Computed values

LDA gives intermetallic Nb5Pt3 (space group Cmmm, #65) a mean density of states in a window of roughly ±0.2 eV centred on EF of 0.751 states/eV per atom.
PBEsol predicts that L12 MnZn3 (remark: not the ground state) has a mean density of states in a window of roughly ±0.2 eV centred on EF of 0.556 states/eV per atom, a Fermi velocity averaged over the Fermi surface of 4.674 10⁵ m/s, a spin polarization near the Fermi level of -15.24 % and a largest local magnetic moment (spin contribution) of 2.608 μ_B. When MnZn3 (α) is measured, the ordered moment is 2.5 μB (for Mn, neutron diffraction).
r2SCAN predicts that intermetallic RhAl (space group P4_2/mmc, #131) has a mean density of states in a window of roughly ±0.2 eV centred on EF of 0.576 states/eV per atom.
r²SCAN+rVV10 gives titanium boride (TiB3) (space group C2/m, #12) a mean density of states in a window of roughly ±0.2 eV centred on EF of 0.191 states/eV per atom.